Computed values

At the ωB97M-V//ωB97X-D3(BJ) level, gaseous AsH (name: arsenic monohydride) shows an As 4p weight in the excess-electron MO of the relaxed anion of 98 % and an rms radius of the added electron's orbital at the anion equilibrium geometry of 1.9 Å.

At the RPBE//rev-vdW-DF2 level, *BHF₂ → *BHF + *F over Mo(111) shows a transition-state energy relative to the adsorbed reactant of 0.39 eV and a transition-state level on the energy profile, with the gas-phase reactant as zero of -0.21 eV.

At the r²SCAN+rVV10 level, AlMe3 adsorbed on Si(111), with one F on each top Si atom (coverage 0.87 per nm², intact) (remark: an idealized termination) shows a deformation energy of the surface of 0.01 eV, an adsorbate strain energy (distortion/interaction analysis) of 0.02 eV, an interaction energy of the deformed adsorbate and surface of -0.41 eV and a non-local van der Waals contribution to the adsorption energy of -0.24 eV.

According to r²SCAN+rVV10//rev-vdW-DF2, CH₂C(ads) → CHC(ads) + H(ads) on IrAl(110) with mixed Al/Ir termination (remark: the same calculation in rev-vdW-DF2 missed its lab check) has a transition-state energy relative to the adsorbed reactant of 0.98 eV.

According to r2SCAN meta-GGA, an O atom (bonded to 3 In and 1 Zn; 3.58 Å from the defect) at interstitial H (charge -1; as a hydroxyl; nearest metals Zn at 2.5 Å, Ga at 2.5 Å, Zn at 2.5 Å, In at 2.6 Å and In at 2.8 Å) in amorphous mixed oxide of indium, gallium and zinc in the atomic proportions 3:1:1 (remark: not checked against measurements; a learned potential made the glass; it may ionize in a larger cell; metals trap two of the electrons, and in HSE06 such forms are almost never as stable as charge +1; includes a lasting rearrangement of the glass; without the cell's charged background, about 0.2 eV higher per unit of positive charge; with the core hole its sign may differ) has an initial-state O 1s core-level shift (CLS) from the mean O binding energy in the defect-free film of 0.03 eV and an O 1s binding energy shift in the initial-state approximation, relative to the same atom without the defect of -0.21 eV.

At the a collision-limit estimate on CCSD(T)//PBE0-D3(BJ) level, the gas-phase reaction W(C2H4)(CO)5 → W(C2H4)(CO)4 + CO (remark: not checked against measurements) shows a log10 of an upper bound on the high-pressure rate constant in s⁻¹ at 200 °C of 1.2, a log10 of an upper bound on the high-pressure rate constant in s⁻¹ at 300 °C of 4.2 and a log10 of an upper bound on the high-pressure rate constant in s⁻¹ at 400 °C of 6.2.

According to rev-vdW-DF2, the dissociation of adsorbed CH₄ into adsorbed CH₃ and H on CH₃C-precovered Ir(111) (5.8 CH₃C per nm²) (simulation cell of 1.03 nm² in the surface plane) has a C-H bond length in the transition state (breaking bond) of 1.47 Å, an absolute value of the transition-state imaginary frequency, frozen slab of 953 1/cm, a net atomic Bader charges summed over the adsorbate in the transition state of -0.01 e and a ZPE difference between transition state and initial state of -0.12 eV.

According to LAK on r²SCAN geometries, an O atom (bonded to 3 In and 1 Ga; to 2 In, 1 Ga and 1 Zn without the defect; 3.10 Å from the defect) at an O vacancy holding one H (charge -1; as H on metal; the missing O was bonded to 1 In and 3 Zn; nearest metals Ga at 1.5 Å, In at 1.8 Å, Zn at 2.5 Å, Zn at 2.6 Å and Zn at 3.3 Å) in amorphous In-Ga-Zn oxide (In:Ga:Zn = 1:1:4) (remark: such values missed their lab check; a learned potential made the glass; metals trap two of the electrons, and in HSE06 such forms are almost never as stable as charge +1) has a nuclear quadrupole coupling constant C_Q of ¹⁷O of -3.67 MHz.